Simulation summary

DFT-r2SCAN predicts that BaIn2O4 [P21/m] has a net spin moment of 0.00 Bohr magnetons per atom. DFT-r2SCAN predicts that Cd₂MgLi₁₀H₁₆ [R3̄m] has a net spin moment of 0.00 Bohr magnetons per atom. DFT-PBE predicts that Rh [Fm-3m] has a net spin moment of 0.00 Bohr magnetons per atom. r2SCAN+rVV10 gives TiH₂P₂O₆ [P3̄m1] a net spin moment of 0.00 Bohr magnetons per atom. HSE06+D3 predicts that MgSeO₃ [R3̄] has a net spin moment of 0.00 Bohr magnetons per atom. r2SCAN+rVV10 predicts that Co₄Th₄Ca [Pmmn] has a net spin moment of 0.00 Bohr magnetons per atom. DFT-r2SCAN gives Rh₂CdS₄ [Fd3̄m] a net spin moment of 0.00 Bohr magnetons per atom. DFT-r2SCAN gives Nb₃MgO₃ [Pm3̄m] a net spin moment of 0.00 Bohr magnetons per atom. r2SCAN+rVV10 predicts that CsLi4Pb2Cl13 [P-1] has a net spin moment of 0.00 Bohr magnetons per atom. DFT-r2SCAN gives WAl₃N₅ [P1] a net spin moment of 0.00 Bohr magnetons per atom. DFT-r2SCAN predicts that LiOH [P2₁3] has a net spin moment of 0.00 Bohr magnetons per atom. DFT-r2SCAN gives In₂CaO₄ [Fd3̄m] a net spin moment of 0.00 Bohr magnetons per atom. DFT-r2SCAN gives InY₃Na₄O₈ [C2] a net spin moment of 0.00 Bohr magnetons per atom. r2SCAN+rVV10 gives Cd₂Rb₂O₃ [C2/m] a net spin moment of 0.00 Bohr magnetons per atom. DFT-r2SCAN predicts that PtLaSb [F4̄3m] has a net spin moment of 0.00 Bohr magnetons per atom. r2SCAN+rVV10 predicts that TbNaCl₄ [P1̄] (remark: 4f moments left out) has a net spin moment of 0.00 Bohr magnetons per atom. r2SCAN+rVV10 predicts that InNa₃Cl₆ [P3̄1c] has a net spin moment of 0.00 Bohr magnetons per atom. HSE06+D3 predicts that TaOF2 [Cmmm] has a net spin moment of 0.00 Bohr magnetons per atom. DFT-r2SCAN predicts that PtMgF₆ [R3̄] has a net spin moment of 0.00 Bohr magnetons per atom. DFT-r2SCAN predicts that LiMoO₆P [Fddd] has a net spin moment of 0.00 Bohr magnetons per atom. DFT-r2SCAN predicts that AlLiO₂ [C2/c] has a net spin moment of 0.00 Bohr magnetons per atom. r2SCAN+rVV10 predicts that MgZn₂C₃O₉ [C2/c] has a net spin moment of 0.00 Bohr magnetons per atom. r2SCAN+rVV10 predicts that PtYb [Pm3̄m] has a net spin moment of 0.19 Bohr magnetons per atom. DFT-r2SCAN gives TiMoO₁₀P₂ [P4/n] a net spin moment of 0.00 Bohr magnetons per atom.